Simulation summary

According to r²SCAN, Sr2Co2O5 (space group Cc) has a Co–O nearest-neighbor distance of 1.79 Å and a Sr–O nearest-neighbor distance of 2.42 Å.
At the r2SCAN with HSE06 band edges level, a calcium vacancy in orthorhombic CaB4S7 (space group Pmn21, #31) (in the growth environment that most promotes this defect) shows a defect formation energy of the +2 charge state for E_F at the valence band edge of 0.36 eV, a defect formation energy of the +1 charge state for E_F at the valence band edge of 1.72 eV, a defect formation energy of the 0 charge state for E_F at the valence band edge of 2.25 eV, a defect formation energy of the -1 charge state for E_F at the valence band edge of 2.89 eV and a defect formation energy of the -2 charge state for E_F at the valence band edge of 4.02 eV.